DFT results

Ca1 Se6 Sr5 in P$\bar{6}$2m was studied in DFT-LDA (remark: doubtful: it includes the strain energy of another functional's geometry), where its excess enthalpy over a mechanical mixture of P63/mmc CaSe and P63/mmc SrSe equals 6.507 meV atom⁻¹.